Formula & Case & Functional & Remark & Thermochemical threshold energy at 0 K [eV] \\
\hline
gas-phase electron-impact dissociative ionization e + ZrCl3(NC4H8) → ZrCl2(NC4H8)⁺ + Cl + 2e & ligand: pyrrolidino & PBE0-D3(BJ)//ωB97X-D3(BJ) & not checked against measurements & 11.62 \\
F atom elimination from SbFCl upon gas-phase electron capture to leave the SbCl⁻ anion & - & CCSD(T)//ωB97X-D3(BJ) & not checked against measurements & 2.84 \\
gas-phase dissociative electron attachment e⁻ + WOCl4(PMe3) → WCl4(PMe3) + O⁻ & - & B2GP-PLYP-D3(BJ)//ωB97X-D3(BJ) & not checked against measurements & 4.51 \\
gas-phase dissociative electron attachment e⁻ + BH2(tBu) → BH(tBu)⁻ + H & - & ωB97M-V//ωB97X-D3(BJ) & not checked against measurements; a ground state's spin is unsure & 4.21 \\
the gas-phase dissociative electron attachment e⁻ + InMeF(dmp) → InMe(dmp)⁻ + F & dmp: 3-dimethylaminopropyl & ωB97M-V//ωB97X-D3(BJ) & not checked against measurements & 4.62 \\
gas-phase reaction e + CrO2Cl(NH2) → CrOCl(NH2) + O⁺ + 2e & - & CCSD(T)//ωB97X-D3(BJ) & not checked against measurements; some of this molecule's thresholds have a large triples correction & 18.50 \\
gas-phase dissociative electron attachment e⁻ + WO2(OH)(OtBu) → WO2(OH) + OtBu⁻ & - & r²SCAN-D4//ωB97X-D3(BJ) & not checked against measurements & 3.09 \\
the gas-phase dissociative electron attachment e⁻ + IrF2 → IrF + F⁻ & - & B2GP-PLYP-D3(BJ)//ωB97X-D3(BJ) & not checked against measurements & 1.47 \\
gas-phase dissociative electron attachment e⁻ + SiCl3(OPh) → SiCl2(OPh)⁻ + Cl & - & B2GP-PLYP-D3(BJ)//ωB97X-D3(BJ) & not checked against measurements & 2.02 \\
gas-phase dissociative ionization e⁻ + Ti(C5Me5)(OMe)2 → Ti(C5Me5)(OMe) + OCH3⁺ (rearranged) + 2 e⁻ & - & PBE0-D3(BJ)//ωB97X-D3(BJ) & not checked against measurements & 11.69 \\
gas-phase dissociative electron attachment e⁻ + WOCl4(PMe3) → WOCl3(PMe3)⁻ + Cl & - & PBE0-D3(BJ)//ωB97X-D3(BJ) & not checked against measurements & 0.54 \\
NCO⁻ formation from Zr(NCO)4 by gas-phase DEA with loss of neutral Zr(NCO)3 & - & B2GP-PLYP-D3(BJ)//ωB97X-D3(BJ) & not checked against measurements & 1.73 \\